First-principles data

O2 on amorphous Al2O3 (7.2 F per nm²), molecular adsorbate, areal density 0.90 nm⁻² by RPBE-D3//r2SCAN+rVV10 (remark: not checked against measurements; one small patch, and a learned potential made the glass; the surface is metastable, as it has a lower form) => binding energy to the surface (negative if bound) -0.14 eV
homogeneous gas-phase protolytic reaction between WCl6 and HI producing WCl5I and HCl by ωB97X-D3(BJ) => ΔS‡ (298 K, 1 bar, singlet path, vs. separated reactants) -123.9 J/(mol K), ZPE contribution to ΔH‡ relative to the separated reactants on the singlet surface 0.1 kJ/mol
NbRh (space group P2/m, No. 10), r2SCAN-optimized geometry with lattice parameters b < a < c by LAK (remark: the lattice has imaginary phonons at 295 K in one or more functionals) => ρ0λ from the directionally averaged conductivity in the constant-mean-free-path approximation 7.85 ×10⁻¹⁶ Ω m²
a-InGaZnO4 cooled at a rate of 270 × 10¹² K/s, O atom (bonded to 1 In and 2 Ga at 1.83 to 2.18 Å), non-defective cell, melt-quench realization 4 by r2SCAN meta-GGA (remark: such values missed their lab check; a learned potential made the glass) => C_Q(¹⁷O) 4.63 MHz, electric field gradient asymmetry parameter 0.82
hydrogen adatom on oxygen-precovered molybdenum (110) (8.0 × 10¹⁴ O atoms/cm²), surface cell area 1.12 nm² by r2SCAN+rVV10//rev-vdW-DF2 (remark: the same calculation in rev-vdW-DF2 missed its lab check on clean surfaces) => formation energy E_f with respect to gaseous H2 -0.54 eV, weakening of adsorption relative to the clean surface (positive if weaker) 0.28 eV
alpha-cristobalite SiO2 (101) surface, single silanol coverage 4.9 /nm², reaction O-H* + Hf(OiPr)4 → O-Hf(OiPr)3* + iPrOH (first ligand exchange), 1.63 nm² surface cell by r2SCAN+rVV10 => zero-point vibrational contribution to ΔE_ads in the pre-reaction state 0.01 eV, change in zero-point energy from the separated reactants to the separated products 0.03 eV
an extra H atom in amorphous Pd80Si20, mean over cells by r2SCAN on a learned potential's geometries (remark: a learned potential made the glass; too high, as those sites weren't relaxed in DFT) => median energy of its other sites above the most stable 0.27 eV
In-Ga-Zn oxide (amorphous, 1:3:2 metal atomic ratio), O atom (bonded to 2 Ga and 1 Zn; to 1 In, 2 Ga and 1 Zn without the defect; 2.58 Å from the defect) at an O vacancy holding one H (charge -1; as H on metal; the missing O was bonded to 2 In and 1 Ga; nearest metals Ga at 1.8 Å, In at 1.8 Å, In at 2.0 Å, Ga at 3.2 Å and Ga at 3.2 Å) by HSE06 on r2SCAN geometries (remark: such values missed their lab check; a learned potential made the glass; it may ionize in a larger cell; metals trap two of the electrons, and in HSE06 such forms are almost never as stable as charge +1) => C_Q(¹⁷O) 5.94 MHz